Simulation summary

crystal, symmetry, method, shear modulus G [GPa], Young's modulus (Y) [GPa]
Ga2Ti, #141, r2SCAN, 76, 188